We ran r2SCAN on tetragonal VZrP in P4/nmm, no. 129 and found that its ε2 at 3 eV excluding the intraband (Drude) term is 18 and its ε2 at 5 eV excluding the intraband (Drude) term is 8.7.
We ran r2SCAN on orthorhombic Zn5Ir3 in Cmmm, no. 65 and found that its ε2 at 3 eV excluding the intraband (Drude) term is 11 and its ε2 at 5 eV excluding the intraband (Drude) term is 9.9.
When tetragonal Al4RhSc5 in P4/mmm, no. 123 is calculated with r2SCAN, the ε2 at 0.5 eV excluding the intraband (Drude) term is 22, the ε2 at 0.75 eV excluding the intraband (Drude) term is 16, the ε2 at 1 eV excluding the intraband (Drude) term is 15, the ε2 at 1.25 eV excluding the intraband (Drude) term is 22, the ε2 at 1.5 eV excluding the intraband (Drude) term is 32 and the ε2 at 2 eV excluding the intraband (Drude) term is 27.
We ran r2SCAN on Ag5Au6In in Immm and found that its ε2 at 3 eV excluding the intraband (Drude) term is 6.0 and its ε2 at 5 eV excluding the intraband (Drude) term is 4.2.
We ran r2SCAN on Ca2TaIr3 in P63/mmc and found that its ε2 at 3 eV excluding the intraband (Drude) term is 15 and its ε2 at 5 eV excluding the intraband (Drude) term is 8.0.
When orthorhombic RuCoCr2 in Pmmm, no. 47 is calculated with r2SCAN, the ε2 at 3 eV excluding the intraband (Drude) term is 23 and the ε2 at 5 eV excluding the intraband (Drude) term is 10.
When orthorhombic Pd8La2P in Amm2, no. 38 is calculated with r2SCAN, the ε2 at 3 eV excluding the intraband (Drude) term is 12 and the ε2 at 5 eV excluding the intraband (Drude) term is 6.9.
When ZrH2Cl3 in P63/mmc is calculated with r2SCAN+rVV10, the ε2 at 0.5 eV excluding the intraband (Drude) term is 0.57, the ε2 at 0.75 eV excluding the intraband (Drude) term is 0.20, the ε2 at 1 eV excluding the intraband (Drude) term is 0.11, the ε2 at 1.25 eV excluding the intraband (Drude) term is 0.08, the ε2 at 1.5 eV excluding the intraband (Drude) term is 0.07 and the ε2 at 2 eV excluding the intraband (Drude) term is 0.06.
When orthorhombic InTi3C in Cmcm, no. 63 is calculated with r2SCAN, the ε2 at 0.5 eV excluding the intraband (Drude) term is 43, the ε2 at 0.75 eV excluding the intraband (Drude) term is 20, the ε2 at 1 eV excluding the intraband (Drude) term is 16, the ε2 at 1.25 eV excluding the intraband (Drude) term is 23, the ε2 at 1.5 eV excluding the intraband (Drude) term is 20 and the ε2 at 2 eV excluding the intraband (Drude) term is 19.
When rhombohedral Pd3Hf in R-3m, no. 166 is calculated with r2SCAN, the ε2 at 0.5 eV excluding the intraband (Drude) term is 8.7, the ε2 at 0.75 eV excluding the intraband (Drude) term is 9.6, the ε2 at 1 eV excluding the intraband (Drude) term is 15, the ε2 at 1.25 eV excluding the intraband (Drude) term is 18, the ε2 at 1.5 eV excluding the intraband (Drude) term is 23 and the ε2 at 2 eV excluding the intraband (Drude) term is 26.
When Ba2Mg6ZnGa in R-3m is calculated with r2SCAN, the ε2 at 0.5 eV excluding the intraband (Drude) term is 37, the ε2 at 0.75 eV excluding the intraband (Drude) term is 45, the ε2 at 1 eV excluding the intraband (Drude) term is 45, the ε2 at 1.25 eV excluding the intraband (Drude) term is 41, the ε2 at 1.5 eV excluding the intraband (Drude) term is 34 and the ε2 at 2 eV excluding the intraband (Drude) term is 23.
When Zn2InSb2 in I4/mmm is calculated with r2SCAN+rVV10, the ε2 at 3 eV excluding the intraband (Drude) term is 29 and the ε2 at 5 eV excluding the intraband (Drude) term is 5.5.
When tetragonal Au4LaBa in I-4m2, no. 119 is calculated with r2SCAN, the ε2 at 0.5 eV excluding the intraband (Drude) term is 58, the ε2 at 0.75 eV excluding the intraband (Drude) term is 41, the ε2 at 1 eV excluding the intraband (Drude) term is 22, the ε2 at 1.25 eV excluding the intraband (Drude) term is 18, the ε2 at 1.5 eV excluding the intraband (Drude) term is 16 and the ε2 at 2 eV excluding the intraband (Drude) term is 13.
When orthorhombic SnAl3Sc4 in Pmm2, no. 25 is calculated with r2SCAN, the ε2 at 0.5 eV excluding the intraband (Drude) term is 55, the ε2 at 0.75 eV excluding the intraband (Drude) term is 31, the ε2 at 1 eV excluding the intraband (Drude) term is 20, the ε2 at 1.25 eV excluding the intraband (Drude) term is 18, the ε2 at 1.5 eV excluding the intraband (Drude) term is 17 and the ε2 at 2 eV excluding the intraband (Drude) term is 14.
When orthorhombic V2TaB4 in Immm, no. 71 is calculated with r2SCAN, the ε2 at 3 eV excluding the intraband (Drude) term is 14 and the ε2 at 5 eV excluding the intraband (Drude) term is 11.
When TaRhPt4 in C2/m is calculated with r2SCAN, the ε2 at 3 eV excluding the intraband (Drude) term is 19 and the ε2 at 5 eV excluding the intraband (Drude) term is 8.8.